compound	system	functional	remark	gas pressure at 25 °C as log₁₀(p/bar)	gas pressure at 100 °C as log₁₀(p/bar)	gas pressure at 400 °C as log₁₀(p/bar)
an extra N atom in amorphous Ru72B28	mean over cells, most stable site half filled in equilibrium with ideal N2 gas	RPBE on rescaled r²SCAN geometries	not checked against measurements; a most stable site has a host atom moved to another place, and a lower one may have been missed; a learned potential made the glass	33.1	28.3	19.8
one hydrogen atom introduced into the amorphous Ru37Ta37N26 structure	averaged over structural models, half occupation of the deepest site at equilibrium with ideal-gas H2	PBEsol on rescaled r²SCAN geometries	not checked against measurements; a learned potential made the glass	-7.5	-4.7	0.5
one hydrogen atom introduced into the amorphous Ta4N structure	averaged over structural models, half occupation of the deepest site at equilibrium with ideal-gas H2	PBEsol on rescaled r²SCAN geometries	not checked against measurements; a learned potential made the glass	-14.9	-10.5	-2.7
one oxygen atom introduced into the amorphous Ru80P20 structure	mean across models, occupation ½ of the energetically most favourable site, ideal triplet O2 gas	RPBE on rescaled r²SCAN geometries	not checked against measurements; a most stable site has a host atom moved to another place, and a lower one may have been missed; a learned potential made the glass	3.7	4.9	7.0
an extra Cl atom in amorphous Ru72B28	mean over cells, most stable site half filled in equilibrium with ideal Cl2 gas	r²SCAN	not checked against measurements; a most stable site has a host atom moved to another place, and a lower one may have been missed; a site's energy may be too low, if the glass itself settled; a cell of the glass isn't fully settled; a learned potential made the glass	74.4	61.4	38.2
one oxygen atom introduced into the amorphous Ti35Al15N50 structure	mean across models, occupation ½ of the energetically most favourable site, ideal triplet O2 gas	r²SCAN	not checked against measurements; a most stable site has a host atom moved to another place, and a lower one may have been missed; a learned potential made the glass	-169.4	-133.4	-69.8
one nitrogen atom introduced into the amorphous Ti35Al15N50 structure	averaged over structural models, half occupation of the deepest site at equilibrium with ideal-gas N2	RPBE on rescaled r²SCAN geometries	not checked against measurements; a learned potential made the glass	-42.1	-31.8	-13.7
an extra H atom in amorphous Ru80P20	mean over cells, most stable site half filled in equilibrium with ideal H2 gas	r²SCAN	this method missed its lab check on diffusion barriers; a learned potential made the glass	6.2	6.3	6.4